Simulation summary

V6MoMn [P4/mmm] was studied in DFT-r2SCAN, where its max. atomic moment equals 2.04 μB, its Js equals 0.00 T, its absolute DOS spin polarization at EF equals 0.00 % and its magnetic energy difference ΔE = E_other − EFM (lowest-energy other order) equals -10 meV per magnetic atom.

beta-GaS [P63/mmc, hexagonal] (gap: HSE06, wavelength: 589, thickness: 500) was studied in r²SCAN+rVV10 with independent particles and HSE06's gap, at 589 nm, where its sub-direct-gap refractive index n(589 nm) equals 2.63 and its double refraction at 589 nm (if that is longer than the direct-gap wavelength) equals 0.021.

the Sc2CuSb4(112) surface [P-4m2, tetragonal] was studied in DFT-r2SCAN, where its WF equals 4.49 eV.

KBiP2S6 [P21, monoclinic] was studied in r²SCAN+rVV10, where its ΔEf equals -0.64 eV per atom.

Within DFT-r2SCAN, Sc4RhCu3 [Pmmm] is found to have a modulus of rigidity of 42 GPa and an E-modulus of 111 GPa.

As16S17 [P1, triclinic] was studied in DFT-HSE06, where its calculated bandgap energy equals 3.02 eV.

The (110) surface of Nb3AlN [Cmcm] was studied in DFT-r2SCAN, where its WF equals 3.65 eV.

Within the study of a magnetic slab (r²SCAN), L21 Co2FeGe (face: (1 1 0)) is found to have an excess magnetic moment of the highest-moment element at the surface relative to the bulk of 0.04 μB.

Within DFT-HSE06, Ge(TeO3)2 [P21/c, monoclinic] is found to have a calculated bandgap energy of 5.26 eV.

the CuAl2-type AgIn2(211) surface was studied in DFT-r2SCAN, where its WF equals 3.97 eV.

TbPt2Cu3 [P6/mmm] was studied in DFT-r2SCAN, where its modulus of rigidity equals 62 GPa and its E-modulus equals 164 GPa.

chalcopyrite MgGeP2 was studied in DFT-HSE06, where its Nv*K* for holes (HSE06) equals 0.9, its minimum effective mass of holes over all directions at the HSE06 level equals 0.32 m0, its HSE06 hole effective mass along the heaviest direction equals 0.56 m0, its smallest HSE06 direct gap between the top two valence bands near the band edge equals 0.16 eV, its assured HSE06 complexity factor for holes equals 0.9 and its assured valence-band density of states effective mass at the HSE06 level equals 0.43 m0.